Computed values

•Si≡C3 defect near the SiO2/4H-SiC(11-20) interface, 0.8 Å into the 4H-SiC from interface 2, total charge -1, reaction: Si-H → H in one of that atom's back bonds by HISS (remark: one path at one site in one model; the same calculation in HSE06 missed its lab check) => energy of the transition state relative to the neutral passivated site alone and an electron at the conduction edge of 4H-SiC 3.85 eV, energy of the final state relative to the neutral passivated site alone and an electron at the conduction edge of 4H-SiC 3.59 eV